Computed values

When a neutral Ba vacancy in BaSnO3 (space group R-3) (40-atom cell) is calculated with r2SCAN meta-GGA, the mean outward displacement of first-shell atoms from the defect site is -0.010 angstrom and the largest host-atom relaxation distance is 0.529 angstrom.